Computed values

Calculations on the (110) surface of Nb2Al in P42/mnm (ending in half a plane of Al over Nb6Al2) with r2SCAN meta-GGA yield a vacuum work function of 4.2 eV.
Calculations on a (100)-oriented Hf₅N₂ surface in C2/c (top layer Hf, then N) with r2SCAN meta-GGA yield a vacuum work function of 3.1 eV.